- Zr3Pb3C4Ge2 [P3m1]: DFT-LDA (remark: doubtful: it includes the strain energy of another functional's geometry) formation energy per atom 0.53 eV per atom
- trigonal ScI3 [P-31m]: rev-vdW-DF2 formation energy per atom -1.62 eV per atom; vs experiment: ScI3 (FeCl3 type, R-3): formation enthalpy -552 kJ/mol, or -1.43 eV/atom (298 K)
- klockmannite CuSe [P6_3/mmc]: PBE+D3(BJ) formation energy per atom -0.06 eV per atom; vs experiment: formation enthalpy -39.5 kJ/mol (298 K)
- double perovskite Ba2ZnReO6: MS2 (remark: doubtful: it includes the strain energy of another functional's geometry) formation energy per atom -2.26 eV per atom
- tetragonal Ti2CS2 [I4/mmm]: optB88-vdW (remark: doubtful: it includes the strain energy of another functional's geometry) formation energy per atom -0.92 eV per atom
- trigonal In2AlP2As [P3m1]: GGA-PBE formation energy per atom -0.33 eV per atom
- CdMg2O3 [P3m1]: MACE-MPA-0 (machine-learned potential) formation energy per atom -2.17 eV per atom
- Cs2TiWI6 [P-3m1]: GGA-PBEsol formation energy per atom -0.86 eV per atom
- monoclinic ordered Hg0.75Zn0.25S0.5Se0.5 [Cm]: GGA-PBEsol formation energy per atom -0.30 eV per atom
- orthorhombic ordered W0.75Mo0.25C [Imm2]: MACE-MPA-0 (machine-learned potential) formation energy per atom -0.11 eV per atom
- hexagonal ordered VSe0.5S0.5 [P-6m2]: GGA-PBEsol formation energy per atom -0.80 eV per atom
- rhombohedral Ti3Nb2N5 [R-3m]: r²SCAN formation energy per atom -1.65 eV per atom